Simulation summary

pseudobrookite-type TiSc2O5(010), film 10.2 angstroms in thickness by hybrid DFT (HSE06) -> calculated band gap Eg 4.9 eV
Ti10ZnSb5 (space group C2), neutral Sb vacancy (next to 10 Ti), 32-atom cell by hybrid DFT (HSE06) (remark: doubtful: the average over energy may be far from the value at the Fermi level itself, and can even change the other way) -> density of states within about 0.4 eV of the Fermi energy 0.570 states/eV per atom
KNbO3 (space group Amm2), Ga substituting for Nb, 1 in 6 by DFT (r2SCAN) -> energy of substitution 8.0 eV
β-TcCl3, neutral interstitial chlorine, Cl-rich environment, 32 atoms per supercell by r²SCAN+SOC (remark: doubtful: it includes the strain energy of another functional's geometry) -> energy of formation 2.0 eV
Na4SnSe4 (space group P-421c), (001) surface, 14.5 Å film by HSE12 -> IP 6.5 eV
Ca2SiO4(001) (space group C2/c, #15), film 14.9 angstroms in thickness by WC -> IP 6.5 eV
Cs4HClBr2 (space group P2/m, #10), tellurium at the chlorine position, sublattice concentration 1/4 by DFT (r2SCAN) (remark: doubtful) -> maximum site-projected spin moment 0.783 μ_B
BiSBr (space group P21/m), neutral Bi vacancy, 24-atom cell, from the pure elements by r²SCAN+D4 -> energy of formation 3.3 eV
GaZnMg6 (space group Amm2, #38), indium at the gallium position, sublattice concentration 1/8 by DFT (PBEsol) -> density of states within about 0.4 eV of the Fermi energy 0.387 states/eV per atom
Cd3Se2Te (space group Fdd2, #43) by DFT (r2SCAN) -> calculated maximum gap around the Fermi energy 0.995 eV, calculated HOMO-LUMO gap 0.995 eV
Ba2Se3(010) (space group P-1, #2), film 9.8 angstroms in thickness by hybrid DFT (HSE06) -> calculated minimum direct energy gap 2.850 eV
Mg9Si5 (space group P63/m, #176), molybdenum at the magnesium position (11-fold site), sublattice concentration 1/18 by MS-PBEl -> density of states within about 0.4 eV of the Fermi energy 0.254 states/eV per atom